| Formula | Symmetry | Case | Theory | Remark | Result |
|---|---|---|---|---|---|
| CuNb2Sb3 | P-4m2 | - | hybrid DFT (HSE06) | - | DOS within ~0.2 eV of E_F 0.444 states/eV per atom |
| ordered PbSe0.75Te0.25 | Imm2, No. 44 | - | DFT (LDA) | doubtful: it includes the strain energy of another functional's geometry | formation energy -0.3 eV/atom |
| TiSi3C4 | P3m1 | +0.8% uniaxial strain along [0001] | MS-B86bl | - | energy difference ΔE with respect to the unstrained lattice 0.919 meV/atom; uniaxial normal stress (compression negative) 3.400 GPa |
| ordered Mg0.5Zn0.5O | I41/amd, No. 141 | -1.5% biaxial strain in the (001) plane | PBEsol on HSE06 bands + SOC | - | electron mobility averaged over all directions at 300 K 213.7 cm²/(V s); average electron mobility μ_e parallel to the strain plane at 300 K 230.5 cm²/(V s); cross-plane electron mobility (normal to the strained plane, 300 K) 180.2 cm²/(V s) |
| Mg4HgSe4Te | Imm2, No. 44 | - | LAK | - | average electron effective mass 0.25 mₑ |
| CuAl2-type iron digermanide | - | at 9 GPa | DFT (r2SCAN) | without LO-TO splitting | ω_max(Γ) 357 cm^-1 |
| Ag2Cu4La | I4/mmm, No. 139 | - | SCAN | doubtful: it includes the strain energy of another functional's geometry | formation energy -0.1 eV/atom |
| NiAuO2 | R-3m, No. 166 | - | WC | - | lowest ω_opt(Γ) (< 0 if imaginary) 108.0 cm^-1 |